An interstitial C atom in monoclinic zirconia in #14 (charge +3, spin 1/2, about C1 symmetry, nucleus: O with 1 C at 1.35 Å and 3 Zr at 2.21 to 2.35 Å, 1.35 Å from the atom with the most spin) was studied in r2SCAN on HSE06 geometries (remark: this charge is never the stable one; in a test radical the isotropic part was over 25% off the all-electron value), where its isotropic ¹⁷O hyperfine constant A_iso equals -42.4 MHz and its ¹⁷O anisotropic hfi parameter (A∥ − a)/2 equals -18.1 MHz.
An In dopant on an Al site in alpha-alumina (charge +1, spin 1/2, about C1 symmetry, nucleus: O with 4 Al at 1.89 to 2.10 Å, 2.39 Å from the atom with the most spin) was studied in r2SCAN on HSE06 geometries (remark: in a test radical the isotropic part was over 25% off the all-electron value), where its isotropic ¹⁷O hyperfine constant A_iso equals -47.5 MHz and its ¹⁷O anisotropic hfi parameter (A∥ − a)/2 equals -51.2 MHz.
A pair made of a Zr dopant on a Si site and a vacant Si site in quartz (silica) in #154 (charge -1, spin 1/2, about C1 symmetry, nucleus: O with 1 Si at 1.59 Å and 1 Zr at 2.10 Å, part of the defect, 2.66 Å from the atom with the most spin) was studied in PBEsol on HSE06 geometries, where its isotropic ¹⁷O hyperfine constant A_iso equals -6.88 MHz, its ¹⁷O anisotropic hfi parameter (A∥ − a)/2 equals -8.14 MHz, its nuclear quadrupole coupling constant of ¹⁷O equals -3.23 MHz and its N↑ − N↓ in the atom's Voronoi cell equals 0.051 electrons.
Within r2SCAN on HSE06 geometries, a Si dopant on a Hf site in ferroelectric orthorhombic hafnium oxide (charge -1, spin 1/2, about C1 symmetry, nucleus: O with 3 Hf at 2.07 to 2.19 Å, 2.55 Å from the atom with the most spin) (remark: the electron may be partly the host's own; in a test radical the isotropic part was over 25% off the all-electron value) is found to have an isotropic ¹⁷O hyperfine constant A_iso of -27.8 MHz and a ¹⁷O anisotropic hfi parameter (A∥ − a)/2 of -3.52 MHz.